| compound | theory | remark | 200 °C forward rate constant, log10(k/s⁻¹) | 300 °C forward rate constant, log10(k/s⁻¹) | 400 °C forward rate constant, log10(k/s⁻¹) | common logarithm of the rate constant of the back reaction in s⁻¹ per site, at 300 °C and unit coverages |
|---|---|---|---|---|---|---|
| elementary step MoO2* + * → MoO* + O* on Mo(110) | harmonic transition-state theory on optB88-vdW//rev-vdW-DF2 | the same calculation in rev-vdW-DF2 missed its lab check on barriers; the saddle has no imaginary mode on a rigid slab; an earlier saddle may be higher | 11.0 | 11.3 | 11.5 | 11.0 |